* C in Fd-3m, +3% biaxial strain in the (110) plane, other dimensions held: PBEsol lowest zone-centre optic mode frequency (negative when imaginary) 1194 cm⁻¹, average high-frequency dielectric constant 5.992, n_avg (long-wavelength limit, mean over directions) 2.448; vs experimental value: unstrained C (diamond, Fd-3m): electronic permittivity 5.7, refractive index 2.417 (visible light)